Gd₂LaPb₉ (P-3m1, trigonal) / HISS / calculated band gap E_g 0.00 eV